In$_2$Ga$_4$Te$_5$Se (space group Cm)
functional: HSE06+D3
computed minimum direct energy gap: 1.560 eV

Sc$_2$Se$_2$Te (space group R3m)
functional: optPBE-vdW
computed minimum direct energy gap: 1.108 eV

ordered PbSe$_{0.5}$Te$_{0.5}$ (space group Cm)
functional: r2SCAN-L
strong-absorption onset (α = 10 μm⁻¹): 1.560 eV
reflectance R at λ = 589 nm: 54.01 %
real refractive index (589 nm): 5.450
extinction coefficient k at 589 nm: 2.409
real refractive index (193 nm): 0.758
extinction coefficient k at 193 nm: 1.601

La$_2$PtBi$_2$ (space group P6$_3$/mmc)
functional: HSE06
computed band gap E$_g$: 0.0 eV